Calculated properties

Calculations on an ultrathin sheet of ordered AgBr₀.₅I₀.₅ (180°-twisted bilayer with I in the hollow position) with r2SCAN+D3(BJ) yield a lattice constant a of 4.384 angstrom, an average nearest-neighbour interatomic distance of 2.774 angstrom, a vertical distance between the top and bottom atoms of 11.16 angstrom and a centre-to-centre interlayer spacing of 7.101 angstrom.
Calculations on an ultrathin sheet of Ga₂Mn₂Se₅ (bilayer, 0° twist, Se atop Ga) with r2SCAN yield a magnetic moment per atom of 1.11 Bohr magnetons per atom.
With WC, we obtain for BiAuSr in #186 (remark: doubtful: it includes the strain energy of another functional's geometry) a heat of formation of -0.74 eV/atom.
With rev-vdW-DF2, we obtain for RhV in #65 a DOS within ~0.4 eV of EF of 0.883 states/eV per atom.
Calculations on indium vanadate in #63 with PBEsol (remark: doubtful) yield an electron effective mass m* of 2.06 m₀.
Calculations on Lu2MnNi2 in Immm with PBEsol yield a DOS within ~0.4 eV of EF of 0.927 states/eV per atom, a spin polarisation of the electronic states near the Fermi level of -19.66 % and a largest local spin magnetic moment μ_spin of 2.977 μ_B.
Calculations on Sr₂SbBr in #166 with r2SCAN yield a directionally averaged hole effective mass (harmonic mean) of 0.546 m₀.
With LDA+U, we obtain for NdCd in Pm-3m (remark: doubtful: the run may have ended in a false, metastable or unconverged electronic or spin state) a V/N of 28.7 Å^3/atom.
With LDA, we obtain for an ultrathin sheet of tantalum diselenide (bilayer, parallel stacking, Se over Se) a DOS within ~0.2 eV of EF of 0.579 states/eV per atom.
Calculations on Nb2RuPt3 in R-3m with TASK yield a DOS within ~0.4 eV of EF of 1.095 states/eV per atom.
Calculations on ordered ScTa₀.₅Nb₀.₅N₂ in #160 (superlattice, 2/2 stacking) with PBEsol yield a V/N of 10.7 Å^3/atom.
Calculations on Al₃RuNi in #67 (superlattice, 2/2 stacking) with HSE06 yield a DOS within ~0.4 eV of EF of 0.277 states/eV per atom.